Computed values

## Y6ScInN8 [P2/m]
PBEsol results
formation energy: -1.63 eV/atom

## CdMnSeTe [Cm]
r2SCAN results
remark: doubtful: it includes the strain energy of another functional's geometry
formation energy: -0.68 eV/atom

## PbSnS2 [Imma]
MACE-MPA-0 (machine-learned potential) results
formation energy: -0.47 eV/atom

## LaVSe4 [P2/m]
PET-OMat-S (machine-learned potential) results
remark: doubtful: it includes the strain energy of another functional's geometry
formation energy: -0.95 eV/atom

## RuCoNi [I4mm]
WC results
remark: doubtful: it includes the strain energy of another functional's geometry
formation energy: 0.13 eV/atom

## In4Sb3P [P-43m]
MACE-MPA-0 (machine-learned potential) results
formation energy: -0.13 eV/atom

## Pb3STe2 [Cmcm]
r²SCAN+rVV10 results
remark: doubtful: it includes the strain energy of another functional's geometry
formation energy: -0.52 eV/atom

## TiSi2C3 [P3m1]
MACE-MPA-0 (machine-learned potential) results
formation energy: -0.14 eV/atom

## hexagonal VSi2
optB86b-vdW results
remark: doubtful: it includes the strain energy of another functional's geometry
formation energy: -0.46 eV/atom
experiment: formation enthalpy -30 kcal/mol (298 K)

## SnGe3S4 [C2/m]
AM05 results
formation energy: -0.24 eV/atom

## RuIr3O8 [R-3]
SevenNet-0 (machine-learned potential) results
formation energy: -0.78 eV/atom

## Ce2AsO2 [I4/mmm]
SevenNet-0 (machine-learned potential) results
formation energy: -2.72 eV/atom

## Ti2SSe3 [P3m1]
rev-vdW-DF2 results
formation energy: -1.26 eV/atom

## BaCuGaP2 [I-4m2]
WC results
formation energy: -0.65 eV/atom

## Mg2Mn3O8 [C2/m]
PBEsol results
formation energy: -2.12 eV/atom

## chalcopyrite CdGeAs2
PBE+D3(BJ) results
formation energy: -0.04 eV/atom
experiment: formation enthalpy -64.8 kJ/mol

## As4S3Te3 [C2/m]
LDA results
formation energy: -0.07 eV/atom

## Li4CrMn3O8 [P-1]
PBE+U results
formation energy: -2.22 eV/atom

## GaBNP [P-6m2]
PBE+D3(BJ) results
formation energy: -0.05 eV/atom

## ScGe2InTe5 [P3m1]
LDA results
formation energy: -0.44 eV/atom

## Hf4CN2 [I4/mmm]
LAK results
remark: doubtful: it includes the strain energy of another functional's geometry
formation energy: -1.36 eV/atom

## KSbSTe [Pmm2]
LDA results
remark: doubtful: it includes the strain energy of another functional's geometry
formation energy: -0.40 eV/atom

## LuRe2SiC [Cmcm]
r²SCAN+rVV10 results
remark: doubtful: it includes the strain energy of another functional's geometry
formation energy: -0.50 eV/atom

## SnWO5 [I4mm]
LDA results
remark: doubtful: it includes the strain energy of another functional's geometry
formation energy: -2.01 eV/atom